Simulation summary

formula  system  functional  remark  result
the gas-phase oxidative addition Mo(CO)5 + HCl → MoHCl(CO)5  -  PBE0-D3(BJ)//ωB97X-D3(BJ)  the same calculation in ωB97M-V missed its lab check on activation energies; part of the path wasn't followed, so the barrier may be higher  ΔH‡ (298 K, singlet path, vs. separated reactants) -7.7 kJ/mol
gas-phase insertion reaction of SiH2 with SiH3CH3 giving CH3SiH2SiH3  -  ωB97M-V//ωB97X-D3(BJ)  this method missed its lab check on activation energies  ΔH‡ (298 K, singlet path, vs. separated reactants) -53.1 kJ/mol
gas-phase reaction SiCl(CH3)3 + SiF(OSiH3)3 → SiF(CH3)3 + SiCl(OSiH3)3  second reactant: a molecular model of a fluoride; surface modeled: silica  PBE0-D3(BJ)//ωB97X-D3(BJ)  not checked against measurements  ΔH‡ (298 K, singlet path, vs. separated reactants) 152.7 kJ/mol
gas-phase reaction SiH3CH2CHCH2 → CH3CHCH2 + SiH2  -  ωB97M(2)//PBE0-D3(BJ)  the same calculation in ωB97M-V missed its lab check on main-group barriers  transition-state enthalpy relative to reactants at 298 K, one step 290.4 kJ/mol
the gas-phase reaction ZnBr2 + H2S → ZnBr(SH) + HBr  -  ωB97M(2)//PBE0-D3(BJ)  not checked against measurements; the saddle lies below the separated products; the barrier from the reactants' complex may be much higher  apparent enthalpy barrier of the single step at 298 K, relative to infinitely separated reactants 48.3 kJ/mol
gas-phase reaction Al(Me-amd)Cl2 → Al(CH3)Cl2 + CH3NCNCH3  Me-amd: N,N'-dimethylacetamidinate  RPBE//PBE0-D3(BJ)  the same calculation in ωB97M-V missed its lab check on main-group barriers; a bond opens before this saddle, over an unknown barrier  transition-state enthalpy relative to reactants at 298 K, one step 218.8 kJ/mol
formation of SiHCl2 and CHF3 from SiH2Cl2 and CF3 via gas-phase abstraction  -  PBE0-D3(BJ)//ωB97X-D3(BJ)  the same calculation in ωB97M-V missed its lab check on activation energies  activation enthalpy at 298 K relative to the separated reactants on the doublet surface 7.6 kJ/mol
gas-phase reaction ZnH(OH) → Zn + H2O  -  r²SCAN-D4//PBE0-D3(BJ)  not checked against measurements; the program warned about an electronic state  HTS − H_reactants at 298 K, single step 262.3 kJ/mol
the gas-phase reaction Zr(tBu)(NMe2)3 → ZrH(NMe2)3 + Me2C=CH2  -  CCSD(T)//PBE0-D3(BJ)  not checked against measurements  HTS − H_reactants at 298 K, single step 131.0 kJ/mol
the gas-phase ligand exchange NbF5 + SiH2Cl2 → NbClF4 + SiH2ClF  -  ωB97M-V//ωB97X-D3(BJ)  not checked against measurements  ΔH‡ (298 K, singlet path, vs. separated reactants) 38.0 kJ/mol
gas-phase reaction MoOBr4 + NH3 → MoOBr3(NH2) + HBr  -  r²SCAN-D4//ωB97M-V  not checked against measurements; the saddle lies below the separated products; the program warned about an electronic state; the barrier from the reactants' complex may be much higher  apparent enthalpy barrier of the single step at 298 K, relative to infinitely separated reactants 22.9 kJ/mol
the gas-phase reaction SbH2Cl → SbH + HCl  -  PBE0-D3(BJ)//ωB97M-V  not checked against measurements; the products need a change of spin  HTS − H_reactants at 298 K, single step 199.5 kJ/mol
the gas-phase reaction AlH2I → AlI + H2  -  r²SCAN-D4//PBE0-D3(BJ)  the same calculation in ωB97M-V missed its lab check on main-group barriers; the program warned about an electronic state  transition-state enthalpy relative to reactants at 298 K, one step 276.5 kJ/mol
gas-phase reaction WF6 + Si(OH)(OSiH3)3 → W(OSi(OSiH3)3)F5 + HF  second reactant: a molecular model of a lone silanol; surface modeled: silica  ωB97M-V//ωB97X-D3(BJ)  not checked against measurements  ΔH‡ (298 K, singlet path, vs. separated reactants) 48.1 kJ/mol
gas-phase reaction MoO(NMe2)4 → Mo(O)H(NMe2)3 + MeN=CH2  -  ωB97M-V//PBE0-D3(BJ)  not checked against measurements  HTS − H_reactants at 298 K, single step 168.1 kJ/mol; single-step barrier height in Gibbs free energy at 298 K and 1 bar 175 kJ/mol; single-step barrier height in Gibbs free energy at 500 K and 1 bar 179 kJ/mol; single-step barrier height in Gibbs free energy at 700 K and 1 bar 182 kJ/mol
gas-phase reaction ZrCl3(NHiPr) → ZrHCl3 + HN=CMe2  -  PBE0-D3(BJ)  not checked against measurements; the saddle lies below the separated products  HTS − H_reactants at 298 K, single step 149.8 kJ/mol; single-step entropy of activation, ΔS‡, at 298 K and 1 bar -8 J/(mol K)